Crystal, Space group, Functional, Result
LiMnC2O6, P-1, r²SCAN+U, closest C–O contact distance 1.26 Å; closest Mn–O contact distance 1.95 Å; closest Li–O contact distance 2.06 Å
RhVTi, Cmmm, r²SCAN, closest Ti–Rh contact distance 2.61 Å; shortest V–V bond length 2.61 Å